When a vanadium atom occupying a C lattice site in 3C-SiC (q = +3, V relaxed off-site to a vacancy–interstitial-like geometry, no electron–phonon scattering, defect density 1e20 cm⁻³) is calculated with PBEsol (partly with r2SCAN force constants) + T-matrix and Boltzmann transport (remark: the same calculation in r2SCAN missed its lab check on dopants that give free carriers; the defect's scattering is probably a little low), the average phonon-defect scattering rate at 2 THz is 1.2 ns⁻¹, the average phonon-defect scattering rate at 3 THz is 13 ns⁻¹, the average phonon-defect scattering rate at 4 THz is 230 ns⁻¹, the average phonon-defect scattering rate at 6 THz is 190 ns⁻¹, the average phonon-defect scattering rate at 8 THz is 220 ns⁻¹ and the average phonon-defect scattering rate at 12 THz is 230 ns⁻¹.

When the gas-phase reaction Si(CH3)3(OCH3) + SiH(NH2)3 → SiH(CH3)3 + Si(NH2)3(OCH3) (second reactant: a molecular model of a hydride on nitride; surface modeled: silicon nitride) is calculated with transition-state theory with Eckart tunneling on PBE0-D3(BJ)//ωB97X-D3(BJ) (remark: not checked against measurements), the log10 k at 100 °C (high-pressure limit, k in cm³ molecule⁻¹ s⁻¹) is -30.7, the log10 k at 200 °C (high-pressure limit, k in cm³ molecule⁻¹ s⁻¹) is -27.7, the log10 k at 300 °C (high-pressure limit, k in cm³ molecule⁻¹ s⁻¹) is -25.7 and the log10 k at 400 °C (high-pressure limit, k in cm³ molecule⁻¹ s⁻¹) is -24.3.

We ran CCSD(T)//ωB97X-D3(BJ) on the gas-phase dissociative ionization e⁻ + IrCl(NH2) → Ir(NH2) + Cl⁺ + 2 e⁻ (remark: not checked against measurements; a ground state's spin is unsure; spin-contaminated) and found that its thermochemical threshold Eth(0 K) is 16.80 eV.

We ran r2SCAN ΔSCF on r2SCAN+rVV10 geometries on a surface Mo atom (bonded to 2 O and 10 Mo, and to O of the adsorbate; 1.1 Å below the adsorbate-free surface's top heavy atom) beside the adsorbed product of the step H2O → OH* + H* (H2O dissociates at a bond to H) on Mo(110) surface with a 1/2 ML (2×1) oxygen overlayer in threefold sites (adsorbed at an areal density of 0.89/nm²) (remark: the product may have lower forms) and found that its Mo 3d5/2 binding energy (referenced to the Fermi level, calibrated to one measured line) is 228.40 eV, its ΔEB(Mo 3d5/2) relative to the substrate line is 0.50 eV, its initial-state contribution to the Mo 3d5/2 core-level shift relative to the substrate peak is 0.64 eV and its ΔBE_final(Mo 3d5/2) vs. substrate peak is -0.14 eV.

We ran optB86b-vdW on a bilayer of α-In2Se3-type Ga2S3 (fourfold side down) on α-In2Se3-type Ga2S3 (fourfold side up) in AcBbA BaAcB stacking (sites lettered from the bottom, anions in capitals) (remark: not checked against measurements) and found that its theoretical electronic band gap is 1.56 eV.

We ran r2SCAN + defect scattering theory on Cu on Al's site in CuAl (C2/m) (the 4i Al site whose nearest neighbor is Cu at 2.50 Å, cell with β = 125°) (remark: not checked against measurements) and found that its Tr(Δρ0)/(3c) (c → 0) is 3.27 μΩ cm per at.%, its a-axis residual resistivity per atomic percent in the dilute limit is 3.93 μΩ cm per at.%, its dρ_0,b/dc (c → 0) is 2.70 μΩ cm per at.% and its out-of-plane (c-axis) residual resistivity per at.%, dilute limit is 3.00 μΩ cm per at.%.

When the gas-phase dissociation Ir(CO)(PF3)⁺ → Ir(PF3) + CO⁺ is calculated with ωB97M-V//ωB97X-D3(BJ) (remark: not checked against measurements; includes a large, rough spin-orbit shift), the 0 K dissociation energy is 7.95 eV.

We ran transition-state theory on optB88-vdW//r2SCAN+rVV10 on bis(ethylcyclopentadienyl)ruthenium adsorbed on a full inhibitor layer of thiophene (bound by thiophene → C4H3S* + ½ H2; 3.9 per nm²), less one molecule per cell, on bare TiN(100) surface (A = 1.78 nm², P = 10 Pa) (remark: not checked against measurements; with estimated vibrations) and found that its log10 of the equilibrium fractional coverage by the intact molecule at 250 °C, ignoring reactions is -2.3.

When a free pair of neutral calcium and selenium atoms (for the lowest-energy unrestricted determinant found) is calculated with scalar-relativistic MP2 (remark: unlike r2SCAN's), the Nα − Nβ at R = 1.2 Å is 0.00.

When the surface reaction C2H5(ads) + O(ads) → C2H4(ads) + OH(ads) on Rh(111) is calculated with harmonic transition-state theory on RPBE//rev-vdW-DF2, the log10 of the forward rate constant in site⁻¹ s⁻¹ at 200 °C and unit coverages is 0.5, the log10 of the forward rate constant in site⁻¹ s⁻¹ at 300 °C and unit coverages is 2.6, the log10 of the forward rate constant in site⁻¹ s⁻¹ at 400 °C and unit coverages is 4.0 and the log10 of the backward rate constant in site⁻¹ s⁻¹ at 300 °C and unit coverages is 3.3.

When an O atom (bonded to 1 In, 1 Ga and 2 Zn; 2.91 Å from the defect) at an O vacancy (charge 0; the missing O was bonded to 2 In, 1 Ga and 1 Zn; nearest metals In at 2.0 Å, In at 2.1 Å, Ga at 2.4 Å, Zn at 2.4 Å and In at 3.2 Å) in amorphous InGaZnO4 is calculated with LAK on r2SCAN geometries (remark: such values missed their lab check; a learned potential made the glass; the sign means little, as η is near 1), the ¹⁷O NMR quadrupolar coupling parameter C_Q is 1.41 MHz.

We ran CCSD(T)//PBE0-D3(BJ) on the gas-phase reaction BCl2(OEt) → BHCl2 + MeCHO (remark: not checked against measurements) and found that its one-step enthalpy of the transition state relative to the reactants at 298 K is 243.6 kJ/mol.